With r²SCAN+rVV10, we obtain for the etch step (*N)2SiF2 + CHF3(g) → (*N)SiF3 + *N(CHF2) (CHF3 breaking the Si-N back bond; once the site has reacted with 1 HF) on F/NH-terminated a-Si3N4 (4.3 F/nm², 4.3 NH/nm²) (Si site with initial bond lengths Si-F 1.58, 1.58 Å and Si-N 1.72, 1.74 Å, breaking the 1.72 Å bond, 1.16 nm² cell) (remark: one patch of a glass that a learned potential made; one site of one small amorphous model; the surface is metastable, as it has a lower form) an E_HOMO (slab, before reaction, vs. vacuum) of -6.28 eV, a lowest unoccupied orbital energy of the initial slab on the absolute vacuum scale of -2.10 eV, a change in surface-normal dipole per cell at the TS vs. the pre-reaction surface (outward positive) of 0.21 e Å and a Hirshfeld atomic charge q(N) of the reacting atom at the TS of -0.33 e. Calculations on a full inhibitor layer of (dimethylamino)trimethylsilane (bound by SiMe3(NMe2) + H* → SiC3H9* + C2H7N) on a-HfO2 with a surface OH coverage of 6.7 per nm² (1.19 nm² supercell, coverage of 2.5 molecules/nm²) with r²SCAN+rVV10 (remark: one patch of a glass that a learned potential made; sensitive to the site) yield a slab E_HOMO (vacuum level = 0) of -5.53 eV and a slab CBM vs. vacuum of -1.16 eV. Calculations on α-cristobalite SiO2(101) carrying 4.9 Q3 silanols per nm², with 0.6 OH per nm² exchanged for F (surface area of 1.63 nm² per cell) with HSE06//r²SCAN+rVV10 yield a vacuum-referenced valence-band maximum (VBM) of the slab of -9.18 eV and a LUMO level of the slab relative to vacuum of -1.43 eV. Calculations on the etch step (*Ge)(*GeH)(*Si)Si(OH) + H2O(g) + H2O(g) → (*Ge)(*GeH)Si(OH)2 + *SiH + H2O(g) (H2O breaking the Si-Si back bond, with a second H2O as the proton's relay) on Si0.5Ge0.5(100)-2×1 with one H saturating the dangling bond of each dimer atom (Si site with initial bond lengths Si–O 1.66 Å, Si–Si 2.36 Å, Si–Ge 2.41 and 2.47 Å, cleavage of the 2.36 Å bond, 1.22 nm² surface cell) with r²SCAN+rVV10 (remark: its k-points omit Γ, so the gap may be too wide; one random arrangement of the alloy) yield an E_HOMO (slab, before reaction, vs. vacuum) of -4.92 eV, a lowest unoccupied orbital energy of the initial slab on the absolute vacuum scale of -3.29 eV and a highest occupied energy level of the slab relative to vacuum after the reaction step and removal of any gaseous product of -4.94 eV. Calculations on the etch step (*Si)3SiBr + H2O(g) → (*Si)2SiBr(OH) + *SiH (H2O breaking the Si-Si back bond) on Si(111) with a monolayer of Br (one on each outermost Si atom) (simulation cell of 1.15 nm²) with r²SCAN+rVV10 (remark: its k-points omit Γ, so the gap may be too wide) yield an E_HOMO (slab, before reaction, vs. vacuum) of -5.68 eV and a lowest unoccupied orbital energy of the initial slab on the absolute vacuum scale of -4.40 eV. Calculations on an inhibitor layer of butylphosphonic acid (bound by BuPO3H2 → PC4H10O3* + H*) on AlN(0001), with NH2 on three in four of the top Al atoms and NH3 on the rest (1.00 nm² cell, 1.0 molecules per nm²) with r²SCAN+rVV10 (remark: one edge is a state of the slab's back; the polar slab has an unscreened field; this layer may not form) yield a slab E_HOMO (vacuum level = 0) of -5.71 eV and a slab CBM vs. vacuum of -3.04 eV. Calculations on the etch step *Zn + *OH + HCl(g) → *Zn-Cl + H2O(g) (HCl turning OH into H2O; once the site has reacted with 1 HCl) on pristine (10-10) facet of hexagonal wurtzite ZnO (simulation cell of 1.34 nm²) with r²SCAN+rVV10 yield an E_HOMO (slab, before reaction, vs. vacuum) of -6.03 eV, a lowest unoccupied orbital energy of the initial slab on the absolute vacuum scale of -4.78 eV, a highest occupied energy level of the slab relative to vacuum after the reaction step and removal of any gaseous product of -6.21 eV and a slab LUMO energy vs. vacuum after reaction, with any gas-phase product removed of -4.95 eV. Calculations on the etch step (*Ge)SiHF2 + H2O(g) → *GeH + SiHF2(OH)(g) (H2O breaking the last Si-Ge back bond) on Ge(111) with a monolayer of H (one on each outermost Ge atom) (simulation cell of 1.25 nm²) with r²SCAN+rVV10 (remark: its k-points omit Γ, so the gap may be too wide) yield an E_HOMO (slab, before reaction, vs. vacuum) of -4.89 eV, a lowest unoccupied orbital energy of the initial slab on the absolute vacuum scale of -3.41 eV and a highest occupied energy level of the slab relative to vacuum after the reaction step and removal of any gaseous product of -4.69 eV.